Simulation summary

Sn5P12S5 in P21; r2SCAN+rVV10; bulk modulus: 28 GPa
K3AgO in Pm-3m; r2SCAN; bulk modulus: 19 GPa
Ga4V2O11 in P21/c; r2SCAN; bulk modulus: 64 GPa
NiTiTe2 in P-3m1, no spin; r2SCAN; bulk modulus: 93 GPa